First-principles data

low-density amorphous structure of InGaZnO4 at 5.24 grams per cubic centimetre, O atom (bonded to 1 In, 1 Ga and 1 Zn; 3.08 Å from the defect) at an O vacancy holding one H (charge +1; as H on metal; the missing O was bonded to 1 In, 1 Ga and 1 Zn; nearest metals Zn at 1.9 Å, In at 2.2 Å, Zn at 2.7 Å, Ga at 2.9 Å and In at 3.2 Å)
functional: LAK on r²SCAN geometries
remark: such values missed their lab check; a learned potential made the glass
nuclear quadrupole coupling constant C_Q of ¹⁷O: 4.64 MHz